The (Li_Zn–Zn_Ga) defect complex in monoclinic InGaZnO4 (space group P2/m) (Ga and Zn ordered in rows, charge +1, spin 3/2, about C1 symmetry, nucleus: O with 1 Ga at 1.91 Å, 1 Li at 1.97 Å and 1 Zn at 2.03 Å, with the most spin) was studied in r²SCAN on HSE06 geometries (remark: in a test radical the isotropic part was over 25% off the all-electron value), where its ¹⁷O hyperfine coupling (Axx + Ayy + Azz)/3 equals -30.5 MHz and its anisotropic ¹⁷O hyperfine coupling constant b (A∥ = a + 2b) equals -37.0 MHz.
Within HSE06, La on Al's site next to La on Al's site in α-Al2O3 (space group R-3c) (charge -1, spin 1/2, about C1 symmetry, nucleus: O with 4 Al at 1.87 to 2.04 Å, 3.04 Å from the atom with the most spin) is found to have a ¹⁷O hyperfine coupling (Axx + Ayy + Azz)/3 of -18.4 MHz, an anisotropic ¹⁷O hyperfine coupling constant b (A∥ = a + 2b) of -0.89 MHz, an e²qQ/h for ¹⁷O of 1.97 MHz, a η_EFG of 0.41, a net spin within the atom's Voronoi cell of 0.016 electrons and a s-projected spin magnetization within the atom's PAW sphere of 0.002 electrons.
Ga on In's site next to N on O's site in bixbyite In2O3 (space group Ia-3) (charge +3, spin 1, on the In site with 6 O at a mean 2.19 Å, about C1 symmetry, nucleus: O with 1 N at 1.25 Å and 2 In at 2.44 to 2.48 Å, 1.25 Å from the atom with the most spin) was studied in HSE06 (remark: the ground state is unsure), where its ¹⁷O hyperfine coupling (Axx + Ayy + Azz)/3 equals -28.2 MHz, its anisotropic ¹⁷O hyperfine coupling constant b (A∥ = a + 2b) equals 28.2 MHz, its e²qQ/h for ¹⁷O equals -6.91 MHz, its η_EFG equals 0.21, its net spin within the atom's Voronoi cell equals 0.615 electrons and its s-projected spin magnetization within the atom's PAW sphere equals 0.010 electrons.
Within r²SCAN on HSE06 geometries, Co on Ti's site in anatase TiO2 (space group I41/amd) (charge +2, spin 3/2, about C1 symmetry, nucleus: O with 1 Co at 1.83 Å and 2 Ti at 2.16 to 2.32 Å, 1.83 Å from the atom with the most spin) (remark: a lower, rearranged state exists; in a test radical the isotropic part was over 25% off the all-electron value) is found to have a ¹⁷O hyperfine coupling (Axx + Ayy + Azz)/3 of -32.5 MHz and an anisotropic ¹⁷O hyperfine coupling constant b (A∥ = a + 2b) of -37.9 MHz.